Task: estimate the r2SCAN result for strontium zinc ruthenium oxide (Sr<sub>3</sub>ZnRu<sub>2</sub>O<sub>9</sub>) in No. 164.
Answer: critical temperature for antiferromagnetic order 235 K, magnetic transition temperature (MFA) 425 K, Curie-Weiss temperature θ<sub>CW</sub> -659 K, total magnon bandwidth W<sub>mag</sub> 79 meV, fastest spin-wave speed 41 km s⁻¹ and slowest magnon speed 24 km s⁻¹

Task: estimate the r2SCAN result for intermetallic Ti<sub>5</sub>Mn<sub>4</sub>Sn in No. 123.
Answer: magnetic moment per atom 0.00 μB/atom

Task: estimate the r2SCAN+rVV10 result for C11H10Br2N4 in C2/c.
Answer: effective mass of electrons along the crystallographic b axis 3.9 m_0, electron effective mass in a direction tilted 10 degrees from the a axis 7.9 m_0 and m<sub>e</sub>* at 10° from the ab-plane normal 26 m_0

Q: What does r2SCAN+U give for ZnFe2(SeO3)4 in Pc?
A: The mean Bader atomic volume of zinc is 10.7 Å^3, the mean Bader atomic volume of iron is 7.7 Å^3, the mean Bader atomic volume of selenium is 15.4 Å^3 and the mean Bader atomic volume of oxygen is 14.9 Å^3.

Task: estimate the r2SCAN result for tantalum ruthenium phosphide (TaRuP) in No. 62.
Answer: absolute value of eQV_zz/h at the ruthenium nucleus 16.7 MHz, highest pure quadrupole resonance frequency of ruthenium 4.67 MHz, V<sub>zz</sub> at the P nucleus 1.03 ×10²¹ V/m² and η of the EFG at P 0.37

Q: What does r2SCAN + SOC give for LaPS4 in P21/c?
A: The valence-band spin splitting Δ<sub>v</sub> is 0.00 meV, the valence-band spin-splitting coefficient α is 0.00 eV Å, the conduction-band spin splitting is 0.00 meV and the CB spin-splitting coefficient α is 0.00 eV Å.

Task: estimate the r2SCAN result for TmCu2In in Fm-3m.
Answer: D(E<sub>F</sub>) 0.32 per eV per atom

Task: estimate the HSE06 result for HgV<sub>2</sub>O<sub>2</sub>F<sub>8</sub> in No. 2.
Answer: calculated bandgap energy 4.88 eV

Task: estimate the r2SCAN result for La3Pt in Pnma.
Answer: D(E<sub>F</sub>) 0.84 per eV per atom

Task: estimate the r2SCAN result for intermetallic Pd<sub>4</sub>Cu<sub>3</sub>Sn in No. 123.
Answer: unscreened Drude plasma frequency ħω_p 5.49 eV, smallest principal value of unscreened ħω_p 5.28 eV, −Re(ε)/Im(ε) at a wavelength of 633 nm 0.59, solar-weighted absorptance of an optically thick sample 35 %, visible light transmittance of a 10 nm film 31 % and width of the energy range where the principal components of Re ε differ in sign 0.00 eV

Task: estimate the r2SCAN result for MgTaSn in P4/nmm.
Answer: V<sub>zz</sub> at the Mg nucleus -1.28 ×10²¹ V/m², η of the EFG at Mg 0.00, absolute value of eQV_zz/h at the magnesium nucleus 6.14 MHz, highest pure quadrupole resonance frequency of magnesium 1.84 MHz, V<sub>zz</sub> at the Ta nucleus 14.3 ×10²¹ V/m² and η of the EFG at Ta 0.00

Q: What does r2SCAN+rVV10 give for lanthanum silver selenide (La<sub>2</sub>AgSe) in No. 63?
A: The unscreened Drude plasma frequency ħω_p is 2.91 eV, the smallest principal value of unscreened ħω_p is 1.55 eV, the lowest plasmon energy is 11.19 eV, the −Re(ε)/Im(ε) at a wavelength of 633 nm is 0.34, the solar-weighted absorptance of an optically thick sample is 47 % and the visible light transmittance of a 10 nm film is 53 %.

Q: What does r2SCAN+U give for SrFeAlO4 in I-4?
A: The iron 3d occupation number per atom is 5.7, the Fe 3d-band center vs. VBM (occupied states) is -4.97 eV, the aluminum 3p occupation number per atom is 0.7, the Al 3p-band center vs. VBM (occupied states) is -3.17 eV, the oxygen 2p occupation number per atom is 5.2 and the O 2p-band center vs. VBM (occupied states) is -2.28 eV.

Q: What does r2SCAN+U give for sodium manganese gallium oxide (Na<sub>2</sub>MnGa<sub>2</sub>O<sub>6</sub>) in No. 12?
A: The mean Bader atomic volume of sodium is 8.1 Å^3, the mean Bader atomic volume of manganese is 6.7 Å^3, the mean Bader atomic volume of gallium is 7.1 Å^3 and the mean Bader atomic volume of oxygen is 13.9 Å^3.

Task: estimate the r2SCAN shifted to the HSE06 gap result for hexagonal Gd<sub>2</sub>O<sub>2</sub>S.
Answer: real part of the refractive index at 589 nm with the electric field perpendicular to c 2.24 and refractive index n<sub>c</sub> at 589 nm 2.25
In the lab, Gd2O2S (P-3m1) shows a refractive index of 2.2.

Q: What does r2SCAN give for ordered SrIn<sub>1.5</sub>Al<sub>0.5</sub> in No. 156?
A: The D(E<sub>F</sub>) is 0.10 per eV per atom.

Q: What does HSE06 give for intermetallic Rh<sub>6</sub>CuIn<sub>5</sub> in No. 65?
A: The calculated bandgap energy is 0.00 eV.

Task: estimate the r2SCAN shifted to the HSE06 gap + SOC result for Ba<sub>5</sub>GeBi<sub>2</sub> in No. 62.
Answer: long-wavelength index of refraction 3.73, ε<sub>inf</sub> 13.9, real part of the complex refractive index at 589 nm 3.17, long-wavelength refractive-index anisotropy 0.264, birefringence value (Δn) at λ = 589 nm 0.509 and direct absorption edge (α = 1 μm⁻¹) 0.68 eV

Q: What does r2SCAN give for intermetallic Ti<sub>2</sub>MoNi in No. 123?
A: The Ti 3d PDOS at E<sub>F</sub> (states/eV/Ti atom) is 0.80, the Mo 4d PDOS at E<sub>F</sub> (states/eV/Mo atom) is 0.93 and the Ni 3d PDOS at E<sub>F</sub> (states/eV/Ni atom) is 0.43.

Task: estimate the r2SCAN result for NbPt8 in I4/mmm.
Answer: small-sphere absorption in water over the 400–700 nm range 8.7 μm²/μm³ and small-sphere absorption in water over the 700–1350 nm range 3.3 μm²/μm³

Q: What does r2SCAN+rVV10 shifted to the HSE06 gap give for ordered Cs<sub>0.5</sub>Rb<sub>0.5</sub>ZnSb in No. 164?
A: The real part of the refractive index at 589 nm with the electric field perpendicular to c is 3.77 and the refractive index n<sub>c</sub> at 589 nm is 2.50.

Task: estimate the r2SCAN+rVV10 result for Ba2LaInTe4 in P2/m.
Answer: hole effective mass at 4° from the normal to the ab plane 0.31 m_0, hole effective mass along the b axis 0.37 m_0 and effective mass of holes at 4° to the a-axis 0.90 m_0

Task: estimate the r2SCAN result for Hf<sub>2</sub>ON<sub>2</sub> in No. 12.
Answer: hole effective mass along the b axis 0.66 m_0, effective mass of holes at 20° to the a-axis 1.2 m_0 and hole effective mass at 20° from the normal to the ab plane 3.8 m_0

Q: What does r2SCAN+U shifted to the HSE06 gap give for zinc manganese fluoride (ZnMn<sub>4</sub>F<sub>10</sub>) in No. 166?
A: The long-wavelength index of refraction is 1.55, the ε<sub>inf</sub> is 2.41, the real part of the complex refractive index at 589 nm is 1.56, the long-wavelength refractive-index anisotropy is 0.003, the birefringence value (Δn) at λ = 589 nm is 0.003 and the Abbe number is 73.

Q: What does r2SCAN+U give for SrNi2Ti2O7 in Fmm2?
A: The electron density-of-states effective mass is 5.4 m_0, the effective DOS N<sub>c</sub> (T = 300 K) is 3.1e+20 cm⁻³, the energy offset of the next same-spin conduction band is 0.00 eV, the effective mass (holes) is 3.2 m_0, the DOS effective mass m*<sub>DOS</sub> (holes) is 6.4 m_0 and the valence band effective density of states N<sub>v</sub> at 300 K is 4e+20 cm⁻³.

Q: What does r2SCAN+rVV10 shifted to the HSE06 gap give for ordered W<sub>0.5</sub>Mo<sub>0.5</sub>Se<sub>1.5</sub>S<sub>0.5</sub> in No. 156?
A: The long-wavelength index of refraction is 3.52, the ε<sub>inf</sub> is 12.4, the real part of the complex refractive index at 589 nm is 4.41, the long-wavelength refractive-index anisotropy is 0.733, the birefringence value (Δn) at λ = 589 nm is 1.553 and the direct absorption edge (α = 1 μm⁻¹) is 1.85 eV.

Task: estimate the r2SCAN result for manganese palladium telluride (Mn<sub>2</sub>Pd<sub>9</sub>Te) in No. 123.
Answer: volume scaling exponent of the magnetic moment 0.24 and K 156 GPa

Task: estimate the r2SCAN + SOC result for indium tungsten oxide (In<sub>2</sub>WO<sub>6</sub>) in No. 136.
Answer: valence-band spin splitting Δ<sub>v</sub> 0.00 meV, valence-band spin-splitting coefficient α 0.00 eV Å, conduction-band spin splitting 0.00 meV and CB spin-splitting coefficient α 0.00 eV Å

Q: What does r2SCAN+rVV10 give for gold chromium telluride (AuCrTe<sub>2</sub>) in No. 166?
A: The maximum sphere-projected spin moment is 3.08 Bohr magnetons.

Task: estimate the r2SCAN+rVV10 result for copper neptunium chloride (Cu<sub>2</sub>NpCl<sub>6</sub>) in No. 14.
Answer: electron band mass 21.00 m_0

Task: estimate the r2SCAN+rVV10 result for Sn-119 Moessbauer spectrometry of thallium silver tin chloride (TlAgSn<sub>2</sub>Cl<sub>6</sub>) in No. 1.
Answer: average isomer shift relative to CaSnO<sub>3</sub> or SnO<sub>2</sub> 3.68 mm/s

Task: estimate the r2SCAN+rVV10 result for francium potassium chloride (Fr<sub>4</sub>KCl<sub>5</sub>) in No. 71.
Answer: shortest K–Cl distance 3.18 Å and shortest Fr–Cl distance 3.45 Å